Calculated properties

Within r2SCAN+D3(BJ), a 2D form of hafnium pentatelluride (HfTe5) in Cm, #8 (1L) is found to have an energy of cleavage of 0.31 J m⁻². The (010) surface of AgSnCrSe3 in Cmcm, #63 (d_slab = 14.4 Å) was studied in DFT-PBEsol, where its E_vac − EF equals 4.53 eV. The Sn_Al defect in Ca2MgAl3 in R-3m, #166 (substitution level 1/24) was studied in TM (remark: doubtful: it includes the strain energy of another functional's geometry), where its energy of substitution equals -0.68 eV. Within WC, Ca4NiO6 in R-3c (remark: doubtful: it includes the strain energy of another functional's geometry) is found to have a formation energy of -2.46 eV per atom. The V_Y (q = 0) defect (site 1 of 2) in SrY2Te4 in P2/m, #10 (calculated in a cell of 28 atoms) was studied in DFT-PBEsol (remark: doubtful), where its net spin magnetic moment per cell equals 1 μ_B and its maximum site-projected spin moment equals 0.078 μ_B. Within DFT-PBEsol, Ti13Mo13SiC25 in R3, #146 is found to have a density of states within about 0.4 eV of the Fermi energy of 0.123 states/eV per atom. The Cu_Co defect in CoAg2Al2 in R3m, #160 (substitution level 1/7) was studied in PET-OMat-S (machine-learned potential), where its energy of substitution equals -0.39 eV. Within GAM, the (110) surface of BaYIn2 in P4/mmm (8.3 Å film) is found to have a density of states within about 0.2 eV of the Fermi energy of 0.854 states/eV per atom.